DFT (LDA) predicts that ordered Sn0.5Ge0.5O (P4/nmm) (-1.5% biaxial strain in the (001) plane) has an energy relative to the unstrained cell of 5.150 meV/atom and a mean in-plane stress, positive in tension of -3.796 GPa.
PW91 predicts that Pb2HfTiO6 (Amm2) (remark: doubtful) has a mean electron effective mass of 1.15 m_e.